When the (11-20) Al₂CTe surface [R3m] (film 7.3 angstroms in thickness) is calculated with DFT (PBEsol), the average nearest-neighbor distance is 2.090 Å, the slab thickness between the outermost nuclei is 6.565 Å and the shortest interatomic distance is 1.857 Å.

When the (110) bcc indium surface (film 13.5 angstroms in thickness) is calculated with DFT (PBE), the average nearest-neighbor distance is 3.283 Å, the slab thickness between the outermost nuclei is 10.74 Å and the shortest interatomic distance is 3.281 Å.

We ran r2SCAN meta-GGA on the (11-20) surface of α-AgGaO2 [R-3m] (7.5 Å film) and found that its average nearest-neighbor distance is 1.953 Å, its slab thickness between the outermost nuclei is 6.068 Å and its shortest interatomic distance is 1.836 Å.

When the (11-20) surface of wurtzite CdTe [P63mc] (11.7 Å film) is calculated with DFT (PBE), the average nearest-neighbor distance is 2.812 Å, the slab thickness between the outermost nuclei is 9.683 Å and the shortest interatomic distance is 2.773 Å.

When the (100) Zn₃S₂Se surface [Imm2] (film 5.8 angstroms in thickness) is calculated with DFT (PBEsol), the average nearest-neighbor distance is 2.291 Å, the slab thickness between the outermost nuclei is 4.285 Å and the shortest interatomic distance is 2.248 Å.

We ran DFT (PBE) on the (110) Li₂AgSn surface [F-43m] (film 9.3 angstroms in thickness) and found that its average nearest-neighbor distance is 2.747 Å, its slab thickness between the outermost nuclei is 7.423 Å and its shortest interatomic distance is 2.722 Å.

When a two-dimensional (2D) nanosheet of TaSn₃Se₈ [P2/m] (1-layer slab) is calculated with PBE+D3(BJ), the average nearest-neighbor distance is 2.662 Å, the thickness between the outermost atoms is 3.305 Å, the a-axis length is 3.723 Å and the unit-cell edge length b is 13.44 Å.

We ran DFT (PBE) on the (11-20) wurtzite gallium arsenide surface [P6₃mc] (film 6.1 angstroms in thickness) and found that its average nearest-neighbor distance is 2.477 Å, its slab thickness between the outermost nuclei is 4.506 Å and its shortest interatomic distance is 2.454 Å.

When the (11-20) surface of WSiC2 [P63mc] (7.8 Å film) is calculated with DFT (PBE), the average nearest-neighbor distance is 1.902 Å, the slab thickness between the outermost nuclei is 6.423 Å and the shortest interatomic distance is 1.810 Å.

We ran DFT (PBE) on the (100) InScO₃ surface [C2/m] (film 17.5 angstroms in thickness) and found that its average nearest-neighbor distance is 2.070 Å, its slab thickness between the outermost nuclei is 15.94 Å and its shortest interatomic distance is 1.999 Å.

We ran r2SCAN meta-GGA on the (11-20) surface of RbYS2 [R-3m] (4.1 Å film) and found that its average nearest-neighbor distance is 2.789 Å, its slab thickness between the outermost nuclei is 2.597 Å and its shortest interatomic distance is 2.592 Å.

When the (10-10) CrTaC₂ surface [R-3m] (film 4.4 angstroms in thickness) is calculated with DFT (PBEsol), the average nearest-neighbor distance is 1.973 Å, the slab thickness between the outermost nuclei is 3.891 Å and the shortest interatomic distance is 1.848 Å.

We ran DFT (PBEsol) on the (11-20) MnFe₃ surface [P-6m2] (film 6.1 angstroms in thickness) (remark: doubtful) and found that its average nearest-neighbor distance is 2.310 Å, its slab thickness between the outermost nuclei is 4.703 Å and its shortest interatomic distance is 2.289 Å.

When the (11-20) ordered CdS₀.₂Te₀.₈ surface [R3m] (film 8.9 angstroms in thickness) is calculated with DFT-LDA, the average nearest-neighbor distance is 2.657 Å, the slab thickness between the outermost nuclei is 7.415 Å and the shortest interatomic distance is 2.443 Å.

We ran DFT (PBEsol) on the (11-20) FeCoSi₄ surface [R-3m] (film 5.6 angstroms in thickness) (remark: doubtful) and found that its average nearest-neighbor distance is 2.271 Å, its slab thickness between the outermost nuclei is 3.901 Å and its shortest interatomic distance is 2.241 Å.

When the (11-20) PdAu surface [R-3m] (film 7.1 angstroms in thickness) is calculated with DFT (PBEsol), the average nearest-neighbor distance is 2.726 Å, the slab thickness between the outermost nuclei is 5.572 Å and the shortest interatomic distance is 2.679 Å.

When the (001) HfTa₂C₃ surface [Immm] (film 19.2 angstroms in thickness) is calculated with DFT (PBE), the average nearest-neighbor distance is 2.230 Å, the slab thickness between the outermost nuclei is 17.71 Å and the shortest interatomic distance is 2.116 Å.

We ran rev-vdW-DF2 on a two-dimensional (2D) nanosheet of GeSb₂STe₃ [R3m] (1-layer slab) and found that its average nearest-neighbor distance is 2.887 Å, its thickness between the outermost atoms is 10.93 Å and its a-axis length is 4.147 Å.

We ran DFT (PBEsol) on the (110) surface of Na3Cu2F5 [I4/mmm] (9.5 Å film) and found that its average nearest-neighbor distance is 2.078 Å, its slab thickness between the outermost nuclei is 8.551 Å and its shortest interatomic distance is 1.905 Å.

We ran DFT (PBEsol) on the (100) Fe₃NiP₂ surface [Pmn2₁] (film 7.0 angstroms in thickness) and found that its average nearest-neighbor distance is 2.210 Å, its slab thickness between the outermost nuclei is 5.979 Å and its shortest interatomic distance is 2.174 Å.

When the (110) γ-copper(I) iodide surface (film 6.3 angstroms in thickness) is calculated with DFT (PBEsol), the average nearest-neighbor distance is 2.541 Å, the slab thickness between the outermost nuclei is 4.674 Å and the shortest interatomic distance is 2.517 Å.

We ran DFT-LDA on the (100) manganese phosphide surface [Pnma] (film 10.4 angstroms in thickness) (remark: doubtful) and found that its average nearest-neighbor distance is 2.221 Å, its slab thickness between the outermost nuclei is 9.576 Å and its shortest interatomic distance is 2.196 Å.

When the (010) barium diselenide surface [C2/c] (film 9.6 angstroms in thickness) is calculated with r2SCAN meta-GGA, the average nearest-neighbor distance is 2.679 Å, the slab thickness between the outermost nuclei is 8.281 Å and the shortest interatomic distance is 2.384 Å.

We ran DFT (PBEsol) on the (100) SrCu₂O₃ surface [Cmmm] (film 7.8 angstroms in thickness) and found that its average nearest-neighbor distance is 1.975 Å, its slab thickness between the outermost nuclei is 6.009 Å and its shortest interatomic distance is 1.856 Å.

When the (010) Be₃ZnSTeSe₂ surface [Cm] (film 15.2 angstroms in thickness) is calculated with DFT (PBE), the average nearest-neighbor distance is 2.219 Å, the slab thickness between the outermost nuclei is 14.66 Å and the shortest interatomic distance is 2.030 Å.

We ran DFT (PBEsol) on a (0001)-cut slab of lead (ca. 12 Å thick, outermost lead exchanged for germanium) and found that its average nearest-neighbor distance is 3.047 Å, its thickness between the outermost atoms is 7.742 Å and its nearest-neighbour separation between a substitutional atom and the host film is 3.047 Å.

When the (010) surface of Zn5S4Se [Cm] (5.7 Å film) is calculated with DFT (PBEsol), the average nearest-neighbor distance is 2.281 Å, the slab thickness between the outermost nuclei is 4.311 Å and the shortest interatomic distance is 2.244 Å.

We ran DFT (PBE) on the (110) lithium gallate surface [P4/mmm] (film 4.2 angstroms in thickness) and found that its average nearest-neighbor distance is 1.972 Å, its slab thickness between the outermost nuclei is 3.130 Å and its shortest interatomic distance is 1.941 Å.

When the (001) surface of KNaTe [Pnma] (14.1 Å film) is calculated with DFT (PBE), the average nearest-neighbor distance is 3.211 Å, the slab thickness between the outermost nuclei is 12.66 Å and the shortest interatomic distance is 3.016 Å.

When the (100) surface of RuVO4 [Cmmm] (6.5 Å film) is calculated with DFT (PBEsol), the average nearest-neighbor distance is 1.853 Å, the slab thickness between the outermost nuclei is 5.817 Å and the shortest interatomic distance is 1.771 Å.

We ran DFT (PBE) on the (10-10) RhCo₂ surface [P-3m1] (film 11.3 angstroms in thickness) and found that its average nearest-neighbor distance is 2.457 Å, its slab thickness between the outermost nuclei is 9.962 Å and its shortest interatomic distance is 2.358 Å.

We ran DFT (PBEsol) on the (100) surface of TiVO4 [I-4m2] (7.5 Å film) and found that its average nearest-neighbor distance is 1.823 Å, its slab thickness between the outermost nuclei is 6.138 Å and its shortest interatomic distance is 1.724 Å.